r2SCAN+D3(BJ) run on Bi2Sb4Te9 (P1), As_Te (site 3 of 9), 1-in-18 replacement finished: ΔE_sub = 0.9 eV
PBE+D3 run on ordered InP0.5As0.5 (R3m), Cd_In (next to 3 As and 1 P), biaxially strained by +3% in the (0001) plane ({111} in cubic notation), substituted fraction 1/14 (remark: doubtful: it includes the strain energy of another functional's geometry) finished: ΔE_sub = 0.9 eV
PET-OMat-S (machine-learned potential) run on In3P2Sb (P3m1), Se_Sb, 1-in-4 replacement finished: ΔE_sub = -1.0 eV
DFT-LDA run on PdNiSi2 (P2_1/m), Au_Pd, 1-in-8 replacement (remark: doubtful: it includes the strain energy of another functional's geometry) finished: ΔE_sub = 1.4 eV
MACE-MPA-0+D3(BJ) (machine-learned potential) run on Al2PAs (R3m), Te substituting for As, 1 in 7 finished: ΔE_sub = 0.3 eV
DFT (PBE) run on wurtzite gallium nitride (P6_3mc), Mn_Ga, 1-in-18 replacement finished: ΔE_sub = 1.7 eV
PET-OMat-S (machine-learned potential) run on AuCu3Sn4 (P-3m1), Fe_Cu (next to 1 Au, 1 Cu and 6 Sn), 1-in-12 replacement finished: ΔE_sub = 0.5 eV
DFT (PBE) run on AgCu3O2 (R-3m), Li_Ag, 1-in-4 replacement finished: ΔE_sub = -2.4 eV